W2ScRbO8 (P-3m1, #164) was studied in r2SCAN, where its average volume per atom equals 18.6 Å³/atom.

Ce_Sr in rock salt SrO was studied in the study of a defect in HSE06 (with r²SCAN's lattice and size correction), where its HSE06 depth of the defect's deepest level from the nearer band edge equals 2.35 eV.

PtCa3Sb2 (Pnma, #62) was studied in r²SCAN+rVV10, where its shear modulus equals 29 GPa and its tensile modulus equals 73 GPa.

Mg16SeS15 (I-43m, #217) was studied in r²SCANh, where its D_calc equals 2.16 g/cm³ and its energy relative to competing phases equals 32 meV/atom.

Within r2SCAN, AlTiZr (P63/mmc, #194) is found to have an enthalpy of formation of -0.34 eV atom⁻¹.

Within r2SCAN, Y3Te4 (I4/mmm, #139) is found to have an average volume per atom of 32.9 Å³/atom.

the (151) SnSe3 surface (Cmcm, #63) (alternate slab termination) was studied in r²SCAN+rVV10 (remark: perhaps lowered by a distortion), where its γ_surf equals 0.20 J/m2.

Within DD-r²SCANH with spin-orbit coupling, Sr3SiO5 (P4/ncc, #130) is found to have an energy by which the lowest direct gap exceeds the band gap with the DD-r2SCANH functional of 0.02 eV.

the (0001) Hf5Sb3 surface (P63/mcm, #193) was studied in r2SCAN, where its γ_surf equals 1.12 J/m2.

Within RPBE, the (11-20) InY2 surface (P63/mmc, #194) is found to have a ΔE_OH* (RPBE) of -2.56 eV, a ΔE_OOH* (RPBE) of 2.00 eV and a ΔE_OH* − ΔE_OOH* calculated with RPBE of -4.558 eV.

CuY3O6 (P-1, #2) was studied in r²SCAN+U, where its average volume per atom equals 12.9 Å³/atom.

The (001) surface of InSbTe (Pnma) was studied in HSE06, as a correction to r²SCAN+rVV10, where its ionization energy (HSE06) equals 5.28 eV and its HSE06 electron affinity of the most stable surface equals 4.26 eV.

Within r2SCAN, AuTa5S (F-43m, #216) is found to have an incompressibility of 199 GPa.

Co23Zr6 (Fm-3m, #225) was studied in r2SCAN, where its incompressibility equals 173 GPa.

Fe2IrGa (F-43m) was studied in r²SCAN+rVV10, where its maximum local moment m_max equals 2.97 Bohr magnetons, its saturation magnetic polarisation Js equals 1.30 T, its absolute DOS spin polarization at EF equals 45 % and its energy by which FM order is favored over the best competing order equals 128 meV per magnetic atom.

the (100) HgCo2Y6 surface (Immm, #71) was studied in r2SCAN, where its work function Φ equals 2.89 eV.

the (041) Zn3Pt2Y3 surface (Cmcm, #63) was studied in r2SCAN, where its γ_surf equals 1.14 J/m2.

Within r²SCANh, Zn16Ti7GeO32 (C2) is found to have a net spin moment of 0.00 Bohr magnetons per atom.

V_Cu^0 in Zn2CuCa2P3 (P63/mmc, #194) was studied in r2SCAN, where its ΔM_tot per vacancy equals 0.00 Bohr magnetons.

the (11-20) CoMn3Si4 surface (R3, #146) was studied in r2SCAN, where its γ_surf equals 1.75 J/m2.

Ba2AsS3I (Pnma, #62) was studied in HSE06, where its computed lowest direct bandgap equals 3.50 eV and its computed band gap with SOC equals 3.38 eV.

Within r²SCAN+rVV10, Ti2RhPb27O33 (P1, #1) is found to have an average volume per atom of 18.2 Å³/atom.

The (112) surface of NbP (I41md) was studied in PBEsol, where its γ_surf equals 2.41 J/m2.

BiY3S6 (P21/m, #11) was studied in evGW0 from r²SCAN, where its evGW0 direct band gap equals 3.09 eV.